DFT results

| Crystal | Symmetry | Case | Theory | Remark | Energy of formation [eV/atom] |
|---|---|---|---|---|---|
| stannite Cu2CdGeSe4 | I-42m, tetragonal | - | LDA | doubtful: it includes the strain energy of another functional's geometry | -0.28 |
| ScMo2B6 | P6/mmm | - | LDA | doubtful: it includes the strain energy of another functional's geometry | -0.62 |
| Ta3NbO5 | Cm, monoclinic | - | OFR2 | doubtful: it includes the strain energy of another functional's geometry | -1.99 |
| TaNbSbO7F | Amm2, orthorhombic | - | TPSS | doubtful: it includes the strain energy of another functional's geometry | -2.39 |
| LiCdCl3 | Cmc2_1, orthorhombic | - | rev-vdW-DF2 | - | -1.50 |
| Pt3Cu4 | R3m, rhombohedral | - | vdW-DF2 | doubtful: it includes the strain energy of another functional's geometry | 0.03 |
| MgHf2N | R3m | - | PBEsol | - | -0.96 |
| RuCo2NiGe2 | P3m1, trigonal | - | GAM | doubtful | -0.27 |
| CuSbTe3 | Cmc2_1, orthorhombic | - | MACE-MPA-0 (machine-learned potential) | - | -0.08 |
| LaNi3PtAl6 | Amm2, orthorhombic | - | r2SCAN+rVV10 | - | -0.71 |
| SnHfS3Te | P3m1, trigonal | - | rev-vdW-DF2 | - | -0.95 |
| Au2Ag6Bi | Immm, orthorhombic | - | WC | doubtful: it includes the strain energy of another functional's geometry | 0.06 |
| Zr2PtNiSi4 | Cmc2_1, orthorhombic | Cmc21 order with 100% unlike pairs | r2SCAN | - | -0.50 |
| NiGeSe2 | P4/nmm | - | r2SCAN+rVV10 | - | 0.03 |
| Ag2BiTlSe4 | C2/m, monoclinic | - | rMS-RPBEl | doubtful: it includes the strain energy of another functional's geometry | -0.10 |
| MgHf3Ir2NiIn2 | Amm2 | - | rVV10 | doubtful: it includes the strain energy of another functional's geometry | -0.51 |
| Sr3PbS4 | P4/mmm, tetragonal | - | PET-OMat-S+D3(BJ) (machine-learned potential) | - | -1.90 |
| PtAu4 | Immm, orthorhombic | - | MS0 | doubtful: it includes the strain energy of another functional's geometry | 0.05 |
| In6BAs7 | R3m, rhombohedral | - | r2SCAN | - | -0.18 |
| Hf4CN | I-4m2, tetragonal | - | r2SCAN | - | -1.09 |
| CaAsO3 | R-3 | - | PBEsol+D3(BJ) | doubtful: it includes the strain energy of another functional's geometry | -2.04 |
| Ti15Al6Bi2As | Fmmm, orthorhombic | - | HSE06 | - | -0.37 |
| In5AsSb4 | R-3m, rhombohedral | - | vdW-DF2 | doubtful: it includes the strain energy of another functional's geometry | 0.18 |
| C4H8N2O2S | P-1, triclinic | - | rVV10 | - | -0.20 |